DFT results

GGA-PBEsol gives chalcopyrite AlCuS2 [I-42d] a ρ of 3.56 g cm⁻³. When it is measured, the density is 3.47 g/cm³ (chalcopyrite). rev-vdW-DF2 gives tetragonal Hg2IBr [I4mm] a ρ of 7.56 g cm⁻³ and a ΔE vs. competing phases of 3 meV/atom. r2SCAN+rVV10 gives hexagonal TlCaP [P6_3/mmc] a ρ of 6.35 g cm⁻³, a ΔE vs. competing phases of 209 meV/atom, an E_coh of 3.35 eV per atom and a Fermi-level density of states of 0.04 per eV per atom. r²SCAN gives cubic BeCsF3 [Pm-3m] a ρ of 5.18 g cm⁻³, a ΔE vs. competing phases of 640 meV/atom and an E_coh of 4.17 eV per atom. GGA-PBE gives hexagonal PbCaBa [P6_3/mmc] a ρ of 5.49 g cm⁻³, a ΔE vs. competing phases of 74 meV/atom, an E_coh of 2.78 eV per atom and a Fermi-level density of states of 0.12 per eV per atom. r2SCAN+rVV10 predicts that orthorhombic PbO [Pmn2_1] has a ρ of 9.86 g cm⁻³, a ΔE vs. competing phases of 35 meV/atom and an E_coh of 4.21 eV per atom. Measurements on PbO (red, P4/nmm) find a density of 9.36 g/cm³ (298 K) and a cohesive energy of 3.4214 eV per atom (0 K). r²SCAN gives cubic Ru4WTi3 [Im-3m] a ρ of 10.46 g cm⁻³, an E_coh of 6.44 eV per atom and a Fermi-level density of states of 0.876 per eV per atom. r2SCAN+rVV10 predicts that Nd2BiN [P4/nmm] has a ρ of 8.19 g cm⁻³, a ΔE vs. competing phases of 5 meV/atom and a Fermi-level density of states of 0.12 per eV per atom. vdW-DF-cx predicts that trigonal ThCuLiI6 [P3] has a ρ of 5.42 g cm⁻³. r²SCAN predicts that hexagonal BaGaO4B [P-6] has a ρ of 5.18 g cm⁻³, a ΔE vs. competing phases of 59 meV/atom and an E_coh of 5.82 eV per atom. r2SCAN+rVV10 predicts that monoclinic CaGeP2S6 [Pc] has a ρ of 2.81 g cm⁻³, a ΔE vs. competing phases of 20 meV/atom and an E_coh of 3.95 eV per atom. r²SCAN predicts that rhombohedral Tl2Se [R-3m] has a ρ of 7.94 g cm⁻³, an E_coh of 2.67 eV per atom and a Fermi-level density of states of 0.032 per eV per atom. As measured, Tl2Se (phase not stated) has a cohesive energy of 2.37 eV per atom (heats of formation). As measured, Tl2Se (tetragonal, P4/n) has a density of 9.05 g/cm³. r²SCAN predicts that trigonal PtMg2SrLi2 [P-3m1] has a ρ of 3.98 g cm⁻³, a ΔE vs. competing phases of 30 meV/atom, an E_coh of 2.75 eV per atom and a Fermi-level density of states of 0.52 per eV per atom. r²SCAN predicts that Zr3Ru3SbAs2 [P-62m] has a ρ of 9.07 g cm⁻³, a ΔE vs. competing phases of 42 meV/atom, an E_coh of 5.77 eV per atom and a Fermi-level density of states of 0.39 per eV per atom. r²SCAN gives Ti2W3Ni [P4/mmm] a ρ of 12.95 g cm⁻³, an E_coh of 6.47 eV per atom and a Fermi-level density of states of 0.616 per eV per atom. r²SCAN gives trigonal IrRu2Li [P3m1] a ρ of 12.09 g cm⁻³, a ΔE vs. competing phases of 166 meV/atom, an E_coh of 5.31 eV per atom and a Fermi-level density of states of 0.58 per eV per atom. r2SCAN+rVV10 gives hexagonal Ca3KN [P6_3/mmc] a ρ of 1.57 g cm⁻³, a ΔE vs. competing phases of 166 meV/atom, an E_coh of 2.87 eV per atom and a Fermi-level density of states of 0.56 per eV per atom. r²SCAN gives cubic CaICl [P2_13] a ρ of 3.51 g cm⁻³ and an E_coh of 3.82 eV per atom. r²SCAN predicts that TlY2Te3 [P-3m1] has a ρ of 6.43 g cm⁻³, a ΔE vs. competing phases of 68 meV/atom, an E_coh of 4.20 eV per atom and a Fermi-level density of states of 0.30 per eV per atom. r²SCAN predicts that HfNb6Pt [P4mm] has a ρ of 10.71 g cm⁻³, a ΔE vs. competing phases of 62 meV/atom, an E_coh of 6.57 eV per atom and a Fermi-level density of states of 0.89 per eV per atom. r²SCAN predicts that tetragonal MoGeSi [I4mm] has a ρ of 7.64 g cm⁻³ and a Fermi-level density of states of 0.074 per eV per atom. r2SCAN+rVV10 gives rhombohedral Ti3C2O2 [R-3m] a ρ of 4.41 g cm⁻³, a ΔE vs. competing phases of 136 meV/atom, an E_coh of 7.03 eV per atom and a Fermi-level density of states of 0.11 per eV per atom. r²SCAN gives trigonal Ga3CuY2 [P3m1] a ρ of 6.31 g cm⁻³, a ΔE vs. competing phases of 1 meV/atom, an E_coh of 4.12 eV per atom and a Fermi-level density of states of 0.20 per eV per atom. DFT-LDA gives LaGeSi [P-3m1] a ρ of 6.12 g cm⁻³ and a Fermi-level density of states of 0.33 per eV per atom.